Task: estimate the PBEsol at r2SCAN's lattice result for the complex formed by a substitutional B impurity and a substitutional Au impurity (BSi–AuSi) in diamond cubic Si (C3v-symmetric defect, net charge +1).
Answer: mean distance from B to 3 Si neighbours (for the defect's B, 64-site cell, one k-point) 2.051 Å